{"formula": "AlN (aluminum nitride)", "case": "interstitial N complexed with interstitial N, charge +1, spin 1/2, about C1 symmetry, nucleus: N with 2 N at 1.34 to 1.39 Å and 1 Al at 1.78 Å, part of the defect, 1.34 Å from the atom with the most spin", "xc": "PBEsol on HSE06 geometries", "isotropic ¹⁴N hyperfine coupling a [MHz]": 12.0, "axial ¹⁴N hyperfine coupling b (A∥ = a + 2b) [MHz]": 17.4, "quadrupole coupling eQVzz/h of ¹⁴N [MHz]": 4.52, "net spin on the atom (in its Voronoi cell) [electrons]": 0.296}
{"formula": "h-BN", "case": "Mg on the B site complexed with Si on the B site, at the measured lattice, charge +1, spin 1/2, about C1 symmetry, nucleus: N with 3 B at 1.44 to 1.45 Å, 2.39 Å from the atom with the most spin", "xc": "PBEsol on HSE06 geometries", "isotropic ¹⁴N hyperfine coupling a [MHz]": 7.24, "axial ¹⁴N hyperfine coupling b (A∥ = a + 2b) [MHz]": 2.55, "quadrupole coupling eQVzz/h of ¹⁴N [MHz]": 0.26, "net spin on the atom (in its Voronoi cell) [electrons]": 0.042}
{"formula": "wurtzite GaN", "sg": "P63mc", "case": "Sn on Ga's site next to a vacancy of Ga, charge 0, spin 1, about Cs symmetry, nucleus: N with 3 Ga at 1.87 to 1.88 Å, 3.51 Å from the atom with the most spin", "xc": "DD-PBE0 on HSE06 geometries", "isotropic ¹⁴N hyperfine coupling a [MHz]": 3.92, "axial ¹⁴N hyperfine coupling b (A∥ = a + 2b) [MHz]": 1.64, "quadrupole coupling eQVzz/h of ¹⁴N [MHz]": -1.83, "net spin on the atom (in its Voronoi cell) [electrons]": 0.066}